Calculated properties

| Compound | Symmetry | Case | Theory | Remark | Result |
|---|---|---|---|---|---|
| BeCdZnTe3 | P3m1, No. 156 | (11-20) surface plane, 6.4 Å thick | PET-MAD-S 1.6 (machine-learned potential) | - | surface energy 0.30 J/m2 |
| BaPd2Bi3 | R-3m, No. 166 | - | r2SCAN | - | lattice constant a 8.780 Å; lattice constant c 16.54 Å |
| Ta3Mo3C4 | P4mm, No. 99 | - | WC | - | density of states within about 0.4 eV of the Fermi level 0.523 states/eV per atom |
| Ti2Nb3N5 | C2/m, No. 12 | (001) surface plane, 4.8 Å thick | HSE06 | - | density of states within about 0.2 eV of the Fermi level 0.382 states/eV per atom |
| Pb7S2Se2Te3 | C2/m, No. 12 | point defect Vac_Te× (site 2 of 2), supercell of 42 atoms | HSE06 | - | calculated widest gap near the Fermi level 0.522 eV; calculated gap between filled and empty levels 0.522 eV |
| AgMnSe2 | P-3m1, No. 164 | (10-10) surface plane, 9.8 Å thick | optB88-vdW | doubtful: it includes the strain energy of another functional's geometry | surface energy 0.61 J/m2 |
| BaRuP | P4/nmm | (100) surface, 4.0 Å film | vdW-DF2 | doubtful | density of states within about 0.2 eV of the Fermi level 1.225 states/eV per atom |
| K3ReC4N4O2 | P-1, No. 2 | point defect N_C× (site 1 of 2), supercell of 28 atoms | AM05 | - | calculated widest gap near the Fermi level 2.063 eV; calculated gap between filled and empty levels 0.419 eV |
| KYbS2 | - | thin film exposing the (11-20) face, approx. thickness 8 Å, Cs instead of the outermost K | HSE06 | 4f levels left out | calculated band gap 3.34 eV |
| Ga2BP2Sb | F222, No. 22 | - | LDA | - | density of states within about 0.4 eV of the Fermi level 0.166 states/eV per atom |
| Ti5V3Al2N6 | P3m1, No. 156 | point defect Mn_V (site 1 of 3), 11.1% Mn-doped | TASK | doubtful: the cells may be in different spin or electronic states, so their differences needn't come from the stated change | density of states within about 0.4 eV of the Fermi level 0.428 states/eV per atom |
| SrMnP | P4/nmm | Fe substituting for Mn, 1 in 8 | PBEsol+DMFT | - | largest lasting moment of a d shell in the paramagnet 2.287 μB; largest instantaneous moment of a d shell 2.826 μB |
| ScAuO3 | Cmmm, No. 65 | point defect Vac_Sc×, 30-site supercell, all Δμ = 0 relative to the elemental phases | BEEF-vdW | doubtful: it includes the strain energy of another functional's geometry | formation energy 12.07 eV |
| ScPdGa | P-6m2, No. 187 | point defect Sc_Ga×, supercell of 36 atoms | HISS | - | density of states within about 0.4 eV of the Fermi level 0.382 states/eV per atom |
| Ge | P-3m1, No. 164 | point defect Be_Ge, 1 out of 36 | r2SCAN | doubtful: the cell may not be fully relaxed | change in volume per atom -1.079 % |
| RbMo3Se3 | P63/m | (0001) surface, 11.2 Å film | HLE16 | - | work function 5.01 eV |
| Rh5CuAl4 | P4/mmm, No. 123 | (110) surface plane, 8.4 Å thick | HISS | - | calculated band gap 0.00 eV |
| PdGeSe3 | C2/m, No. 12 | - | r²SCAN+rVV10 | - | volume 24.5 Å³/atom |
| Sr3SeTe2 | C2/m | - | HSE06 | - | calculated widest gap near the Fermi level 2.538 eV; calculated gap between filled and empty levels 2.538 eV |
| Sr2Ag2SeTeF2 | P4mm | - | r2SCAN | - | lattice constant a 4.246 Å; lattice constant c 9.515 Å |
| ZrCuAl | P-6m2, No. 187 | - | r2SCAN | - | density of states within about 0.4 eV of the Fermi level 0.551 states/eV per atom |
| BaPd2Cu3 | P6/mmm | Ag substituting for Pd, 1 in 12 | PBEsol | - | density of states within about 0.4 eV of the Fermi level 0.298 states/eV per atom |
| TiNbFe4 | F-43m, No. 216 | point defect Fe_Nb×, 24-site supercell, all Δμ = 0 relative to the elemental phases | r2SCAN | doubtful | formation energy 0.03 eV |
| Cr3CN | Cmcm, No. 63 | (110) surface plane, 7.9 Å thick | r2SCAN | - | work function 4.17 eV |